Calculated properties

V6O11 [P-1, triclinic]; r2SCAN+U; maximum local moment m_max: 1.40 Bohr magnetons; net magnetization: 0.54 T; FM stabilisation energy against the most favourable competing order: 5 meV per magnetic atom